Computed values

When LaNiBi [F-43m] is calculated with r2SCAN (remark: without LO-TO splitting), the highest zone-center phonon frequency is 139 cm⁻¹.

When Ca2Co4B4ON [Cmmm] (+1.2% uniaxial strain along [100]) is calculated with PBEsol, the volume is 10.2 Å³ per atom.

When RbAuClF2 [C2/m] is calculated with rev-vdW-DF2, the calculated band gap is 0.85 eV.

When ZnSiN2 (zinc silicon nitride) [R-3m] is calculated with PBEsol, the static dielectric constant is 42.5.

We ran TASK on KMgSb [P4/nmm] and found that its calculated band gap is 2.88 eV.

When MoCo2Au2 [P-3m1] is calculated with OFR2, the formation energy is 0.25 eV per atom.

We ran PBEsol on CaSnS3 [Pnma] and found that its volume is 21.9 Å³ per atom.

We ran SOGGA on LuSc3In2N6 [P3m1] and found that its formation energy is -1.29 eV per atom.

When ε1-Cu3Ge [Pmmn] (+1.5% biaxial strain in the (001) plane) is calculated with HSE06, the volume is 12.9 Å³ per atom.

When Sr2CaMgO4 [I-4m2] is calculated with PBEsol+D3(BJ), the mean electron effective mass is 0.34 electron masses.

When LaIr2B2N [I4/mmm] is calculated with PBEsol (remark: without LO-TO splitting), the highest zone-center phonon frequency is 1116 cm⁻¹.

We ran PET-OMat-S (machine-learned potential) on Cr5Cu [Cmmm] and found that its bulk modulus is 134 GPa.